When tetragonal BaLa2Cd (P4mm) is calculated with DFT (PBEsol) (remark: without LO-TO splitting), the top zone-centre optical mode is 106 cm-1.